Simulation summary

C1 O1 Zr2 in C2/c, no. 15 was studied in linear response in r2SCAN, where its electron-phonon coupling λ equals 0.51.
Within linear response in PBEsol, Hf1 N4 Ta1 Ti2 in I4/mmm, no. 139 is found to have an electron-phonon coupling λ of 1.16.